DFT results

stibnite antimony(III) sulfide [Pnma, #62], Cd_Sb, on the 4c site with 6 S neighbours at a mean 2.84 Å; HSE06; shortest Cd–S bond length, q = +1: 2.56 Å; Cd off-site displacement, q = +1: 0.87 Å; shortest Cd–S bond length, q = -1: 2.54 Å; Cd off-site displacement, q = -1: 0.53 Å